Compound & Symmetry & Case & Method & Result \\
\hline
LiSr & Pm-3m, #221 & - & PBEsol+D3(BJ) & formation energy 0.03 eV per atom \\
Al$_{2}$GaNSb$_{2}$ & Cm, #8 & - & LDA & density of states within about 0.2 eV of the Fermi level 0.115 states/eV per atom \\
Ta2NbN3 & R32 & +2.4% biaxial strain in the (0001) plane & PBEsol & volume 11.1 Å³ per atom \\
rock salt MgO & - & - & PBEsol+D3 & hole mass (harmonic mean over directions) 0.848 m_e \\